With HLE17, we obtain for the iron vanadium fluoride FeVF6 in #225 (on the lattice of FeNbF6) a largest spin moment on one atom of 4.172 μB.

Calculations on Sm2O2S in #164 with DFT-r2SCAN yield a largest spin moment on one atom of 4.861 μB.

Calculations on NiY2GeO6 in #148 with r²SCAN+rVV10 yield a largest spin moment on one atom of 1.669 μB.

Calculations on TbSCl in #129 with DFT-r2SCAN yield a largest spin moment on one atom of 5.952 μB.

With DFT-PBEsol, we obtain for the strontium chromium fluoride SrCr2F6 in #162 a largest spin moment on one atom of 3.376 μB.

Calculations on Sr2CoZnO2Se2 in #156 (-1.5% uniaxial strain along [11-20], other dimensions held) with DFT-HSE06 (remark: not the ground state) yield a largest spin moment on one atom of 2.460 μB, an energy relative to the unstrained cell of 1.641 meV/atom and a uniaxial stress, positive in tension of -1.714 GPa.

Calculations on the nickel platinum bromide NiPtBr6 in #148 with DFT-HSE06 (remark: not the ground state) yield a largest spin moment on one atom of 1.634 μB.

Calculations on YFeB2O6 in #148 with PBEsol+SOC (remark: not the ground state) yield a largest spin moment on one atom of 4.055 μB and a largest orbital moment on one atom, in size of 0.018 μB.

Calculations on NiSc2S4 in C2/m with DFT (LDA) (remark: not the ground state) yield a largest spin moment on one atom of 1.165 μB.

Calculations on spinel Ni2GeO4 (+2% biaxial strain in the (001) plane, other dimensions held) with r²SCAN+rVV10 yield a largest spin moment on one atom of 1.682 μB, an energy relative to the unstrained cell of 11.35 meV/atom and a mean in-plane stress, positive in tension of 8.801 GPa. Experimentally, unstrained Ni2GeO4 (cubic, Fd-3m) has an ordered moment of 2.2 μB (for Ni, 4.2 K).

Calculations on SrRuTeO6 in #149 with DFT (LDA) yield a largest spin moment on one atom of 1.399 μB.

With LAK, we obtain for the iron gallium telluride FeGa2Te4 in #111 (remark: not the ground state) a largest spin moment on one atom of 3.394 μB.